First-principles data

DFT-HSE06 predicts that Ba2LaSbO6 (Fm-3m) has a calculated band gap of 5.83 eV.